Calculated properties

| Crystal | Space group | Theory | Remark | Highest phonon wavenumber at q = 0 (without LO–TO splitting) [cm-1] |
|---|---|---|---|---|
| Y₂TeSeF₂ | C2/m, #12 | r²SCAN | without LO-TO splitting | 433 |
| CoMn | Pm-3m, #221 | MACE-MPA-0 (machine-learned potential) | without LO-TO splitting | 212 |
| LuSi | Cmcm | vdW-DF2 | without LO-TO splitting | 306 |
| Ga₂BNP₂ | Cm, #8 | PET-MAD-S 1.6 (machine-learned potential) | without LO-TO splitting | 868 |